P21/c HfO2 with 12.5% of the cations replaced by Y and 6.25% by Mo, stress-free, one quasi-random Hf26Y4Mo2O64 cell by r²SCAN+rVV10 → effective coordination number of Y 6.7, mean bond length of Y 2.250 Å, effective coordination number of Hf 6.6, mean bond length of Hf 2.126 Å, effective coordination number of Mo 5.9, mean bond length of Mo 1.955 Å
P21/c HfO2 with 3.12% of the cations replaced by Y and 3.12% by V, stress-free, one quasi-random Hf30YVO64 cell by r²SCAN+rVV10 → effective coordination number of Y 6.8, mean bond length of Y 2.243 Å, effective coordination number of Hf 6.7, mean bond length of Hf 2.125 Å, effective coordination number of V 4.4, mean bond length of V 1.862 Å
antipolar Pbca-ZrO2 with 12.5% of the host cations replaced by yttrium and 3.12% of the oxygen sites left vacant to compensate, clamped to the polar phase's (001) plane at -2% biaxial strain, in its own lowest orientation, one quasi-random Zr28Y4O62 cell by r²SCAN+rVV10 → effective coordination number of Y 6.7, mean bond length of Y 2.285 Å, effective coordination number of Zr 6.6, mean bond length of Zr 2.138 Å, effective coordination number of O 3.4, mean bond length of O 2.149 Å
polar orthorhombic (Pca21) ZrO2 with Y on 6.25% of the cation sites and Cl on 3.12% of the anion sites, stress-free, one quasi-random Zr30Y2O62Cl2 cell by r²SCAN+rVV10 → effective coordination number of Y 6.5, mean bond length of Y 2.280 Å, effective coordination number of Zr 6.6, mean bond length of Zr 2.151 Å, effective coordination number of O 3.4, mean bond length of O 2.153 Å
antipolar orthorhombic (Pbca) HfO2 with Y on 6.25% of the cation sites and compensating vacancies on 1.56% of the O sites, clamped to the polar phase's (111) plane at -2% biaxial strain, in its own lowest orientation, one quasi-random Hf30Y2O63 cell by r²SCAN+rVV10 → effective coordination number of Y 6.9, mean bond length of Y 2.264 Å, effective coordination number of Hf 6.7, mean bond length of Hf 2.114 Å, effective coordination number of O 3.4, mean bond length of O 2.119 Å